DFT results

We ran r²SCAN+rVV10 on the WC-type MoP(10-11)/tetragonal TlSe(211) interface and found that its shortest interatomic distance across the interface is 2.48 Å and its potential step due to the interface dipole is -0.404 eV.
When tetragonal NbPd₃(001) on tetragonal Cu₂CdGeSe₄(001) is calculated with r²SCAN+rVV10 with HSE06 band edges (remark: this method failed a lab check: a barrier's change between two metals on one substrate), the n-type barrier height is 0.436 eV and the p-type barrier height is 0.392 eV.
When the hexagonal Mg(0001)/rhombohedral NaScO₂(0001) interface is calculated with r²SCAN+rVV10 (remark: this method failed a lab check: work of separation), the work of separation per unit area is 0.299 J m-2.
When Fd-3m La2Hf2O7(110) on I-42d CuInS2(110) is calculated with r²SCAN+rVV10, the work of separation per unit area is 0.738 J m-2, the shortest interatomic distance across the interface is 2.09 Å and the potential step due to the interface dipole is -1.78 eV.
We ran r²SCAN+rVV10 with HSE06 band edges on trigonal Li₂CeN₂(10-11) on CaFe2O4-type SrY₂O₄(100), lattice match 2 and found that its valence band discontinuity ΔE_v (positive if higher in Li₂CeN₂) is 1.99 eV and its conduction band discontinuity ΔE_c (positive if higher in Li₂CeN₂) is -0.636 eV.
When monoclinic Sr₂B₂O₅(001) on sulvanite-type Cu₃VSe₄(110) is calculated with r²SCAN+rVV10 with HSE06 band edges, the valence band discontinuity ΔE_v (positive if higher in Sr₂B₂O₅) is -2.15 eV and the conduction band discontinuity ΔE_c (positive if higher in Sr₂B₂O₅) is 2.32 eV.
When fcc Cu(100) on orthorhombic CaBr₂(100), lattice match 4 is calculated with r²SCAN+rVV10 with HSE06 band edges (remark: this method failed a lab check: a barrier's change between two metals on one substrate), the n-type barrier height is 2.74 eV and the p-type barrier height is 3.15 eV.
We ran r²SCAN+rVV10 on the WC-type MoP(10-11)/fcc Co(111) interface and found that its work of separation per unit area is 4.15 J m-2, its shortest interatomic distance across the interface is 2.32 Å and its V_CPD is -0.908 eV.
We ran r²SCAN+rVV10 with HSE06 band edges on MgI₂/MoSeS bilayer (remark: this method failed a lab check: barrier for holes) and found that its valence band discontinuity ΔE_v (positive if higher in MoSeS) is 0.480 eV.
We ran r²SCAN+rVV10 with HSE06 band edges on bcc Nb(111) on cubic ZrO₂(111), lattice match 2 (remark: this method failed a lab check: a barrier's change between two metals on one substrate) and found that its n-type barrier height is 0.924 eV and its p-type barrier height is 4.07 eV.
When monoclinic Ba₃P₁₄(010) on tetragonal Ca₄As₂O(001) is calculated with r²SCAN+rVV10 with HSE06 band edges, the valence band discontinuity ΔE_v (positive if higher in Ba₃P₁₄) is -0.914 eV and the conduction band discontinuity ΔE_c (positive if higher in Ba₃P₁₄) is -0.338 eV.
We ran r²SCAN+rVV10 on the monoclinic Zn₂V₂O₇(110)/β-ZrMo₂O₈(11-1) interface and found that its work of separation per unit area is 1.49 J m-2, its shortest interatomic distance across the interface is 1.99 Å and its potential step due to the interface dipole is -0.256 eV.
We ran DFT (r2SCAN) on LaMg6Ge2 in C2/m and found that its magnetization M is 0.00 Bohr magnetons per atom.
When the a-Al₂O₃/W₃Nb interface is calculated with DFT (r2SCAN) (remark: a learned potential made the glass; this method failed a lab check: effective work function on HfO₂), the EWF is 4.09 eV.
We ran r²SCAN+rVV10 on Pm-3m MgPd(111) on P63/mmc Ti3Al(0001) and found that its work of separation per unit area is 3.42 J m-2, its shortest interatomic distance across the interface is 2.42 Å and its V_CPD is 0.0822 eV.
When CdBr₂/HfS₃ bilayer is calculated with r²SCAN+rVV10, the areal binding energy is 12.4 meV/Å^2, the interlayer distance d is 3.47 Å and the interface dipole barrier is -0.0140 eV.